Simulation summary

1. Dion–Jacobson phase CsNb3O10Sr2, neutral O vacancy (5-fold site), 32-atom simulation cell: DFT (r2SCAN) (remark: doubtful: the moment doesn't fit the electron count, so bands are partly filled on this k-mesh) total magnetic moment per cell 0.561 Bohr magnetons, maximum local spin moment 0.072 Bohr magnetons
2. indium gallium aluminum antimonide InGa3Al3Sb7 (space group R3m, rhombohedral), Se incorporated on the Sb sublattice (site 6 of 7), 1-in-28 replacement: hybrid DFT (HSE06) computed energy gap between occupied and unoccupied states 0.000 eV
3. Hf-Pd-Zn compound HfPd6Zn5 (space group Cmmm, orthorhombic), (010) surface plane, 18.1 Å thick: r2SCAN+SOC work function 4.40 eV
4. GeLa4O2Sn3Y4 (space group Amm2, orthorhombic): SevenNet-0 (machine-learned potential) cell volume per atom 26.8 A^3/atom
5. AlGaIn2N5Sc (space group Cm, monoclinic): r2SCAN+SOC formation energy referenced to the Cm phases of ScIn2Ga2N5 and ScIn2Al2N5 0.286 meV/atom
6. chalcopyrite CdGeAs2 (space group I-42d), Be substituting for Cd, 1 in 8: optB86b-vdW (remark: doubtful: it includes the strain energy of another functional's geometry) substitutional energy 0.09 eV
7. magnesium cadmium zinc sulfide Mg2Cd5ZnS8 (space group Cm, monoclinic), neutral Mg self-interstitial, 32 atoms per supercell, pure elements as reference: DFT (r2SCAN) defect formation energy 1.59 eV
8. NaHgF3 (space group R3c), (11-20) surface, 5.9 Å film: DFT (PBEsol) ionisation energy 7.13 eV